Within DFT-r2SCAN, Sc2AsP [R-3m] is found to have a calculated energy band gap of 0.00 eV.
cubic Re₃As₇ [Im3̄m, cubic] was studied in DFT-HSE06, where its calculated energy band gap equals 0.00 eV.
triclinic Lu₁₄Si₁₄O₄₇ [P1, triclinic] was studied in DFT-HSE06, where its calculated energy band gap equals 3.18 eV.
Within DFT-r2SCAN, M-type GdTaO4 [C2/c] is found to have a calculated energy band gap of 4.54 eV.
Within r2SCAN+U, orthorhombic Mo₂O₃ [Pbcn, orthorhombic] is found to have a calculated energy band gap of 3.31 eV.
Tl2CuVTe4 [Fddd] was studied in DD-r2SCANH with spin-orbit coupling, where its calculated energy band gap equals 1.01 eV.
breithauptite (NiSb) [P6₃/mmc, hexagonal] was studied in revTPSS, where its calculated energy band gap equals 0.00 eV.
Within DFT-HSE06, monoclinic GdMgAlO₄ [P2₁/c, monoclinic] is found to have a calculated energy band gap of 4.70 eV.
PbPtF6 [R-3] was studied in DD-r2SCANH with spin-orbit coupling, where its calculated energy band gap equals 5.34 eV.
rhombohedral Sr₉Ag₃Ir₈O₃₆ [R3, rhombohedral] was studied in DFT-r2SCAN, where its calculated energy band gap equals 0.50 eV.
triclinic Cu₁₄Hg₆CdIn₁₃BS₃₅ [P1, triclinic] was studied in r2SCANh, where its calculated energy band gap equals 0.77 eV.
Si2O(PO4)2 [P1] was studied in DFT-HSE06, where its calculated energy band gap equals 7.76 eV.
cubic RaPo [Fm3̄m, cubic] (start: r²SCAN) was studied in GW (G0W0@r2SCAN), where its calculated energy band gap equals 2.85 eV.
Within DFT-HSE06, tetragonal Gd₄Si₂O₇S₃ [I4₁/amd, tetragonal] is found to have a calculated energy band gap of 3.39 eV.
HgZn4Te5 [I-4] was studied in DFT-r2SCAN, where its calculated energy band gap equals 1.26 eV.
Within DD-r2SCANH with spin-orbit coupling, hexagonal Sr₂MgAlB₃O₉ [P6₃/m, hexagonal] is found to have a calculated energy band gap of 8.38 eV.